Computed values

With DFT (PBEsol), we obtain for TlRbSn2I6 (P4/mmm) a calculated band gap of 0.2 eV.
With HSE06+D3(BJ)-ATM, we obtain for 2H-copper gallium oxide (+2% biaxial strain in the (0001) plane, other dimensions held) a calculated band gap of 2.0 eV. In the lab, unstrained CuGaO2 (delafossite) shows an optical gap of 3.6 eV (direct absorption edge).
With TPSS, we obtain for La2PbTiO6 (P4/mmm) a calculated band gap of 0.0 eV.
Calculations on IrHf2TaO8 (Cmm2) with DFT (PBEsol) yield a calculated band gap of 0.6 eV.
With hybrid DFT (HSE06), we obtain for HgZnSe2 (P-3m1) a calculated band gap of 1.2 eV.
Calculations on ordered Hf0.25Zr0.75O2 (P-4m2) (-4.5% biaxial strain in the (001) plane, other dimensions held) with HSE06@PBE yield a calculated band gap of 6.3 eV.
With WC, we obtain for Rb4Au7Sn2 (R-3m) a calculated band gap of 0.0 eV.
Calculations on Ag3PO3 (R3c) (on the lattice of Ag3AsO3) with HSE06@PBE yield a calculated band gap of 2.0 eV.